First-principles data

With r2SCAN+rVV10, we obtain for CaY2Bi2Te3 (P4/nmm) a density ρ of 7.04 g/cc, an energy relative to competing phases of 27 meV per atom, an energy of cohesion of 4.30 eV/atom and a N(EF) of 0.10 per eV per atom.
With r2SCAN+rVV10, we obtain for AlTe (R-3m) a mean atomic volume of 31.4 Å³/atom.
Calculations on cubic Li₄Mg₄Pt₃AuIn₄ (110) (No. 215) with DFT (PBEsol) yield a surface energy of 1.05 J/m².
With r2SCAN+rVV10, we obtain for orthorhombic KMgBr₃ (No. 62) a formation energy per atom of -1.84 eV/atom.
With Boltzmann equation in PET-MAD, on a structure that the potential relaxed and DFT didn't, we obtain for cubic MgIr₂S₄ (No. 227) (temperature: 300) a mean LTC at 300 K (phonon Boltzmann equation, machine-learned force field) of 20.77 W m-1 K-1, a largest principal value of the lattice thermal conductivity tensor at 300 K (machine learning interatomic potential, phonon BTE) of 20.77 W m-1 K-1, a min. principal κL (300 K, BTE, MLIP) of 20.77 W m-1 K-1, an anisotropy factor κ_lat(max)/κ_lat(min) at T = 300 K from the BTE with MLIP force constants of 1.00, an average lattice thermal conductivity without isotope scattering at 300 K from the Boltzmann transport equation with a machine-learned interatomic potential of 20.91 W m-1 K-1 and a mean relative phonon linewidth at 300 K (BTE, machine-learning potential) of 0.55 %.
Calculations on monoclinic AgCd₂GaSe₂S₂ (No. 8) with r2SCAN+rVV10 yield a bulk modulus B0 of 52 GPa.
With G0W0@r2SCAN (with r2SCAN's spin-orbit coupling added), we obtain for ferroelectric orthorhombic zirconium dioxide a calculated min. direct gap (G0W0, incl. SOC) of 5.97 eV and a calculated minimum direct gap minus fundamental gap from G0W0 with spin-orbit coupling of 0.17 eV.
With DFT (PBEsol), we obtain for orthorhombic LaRu₂Be₆ (No. 65) a magnetic moment of 0.00 μ_B/atom.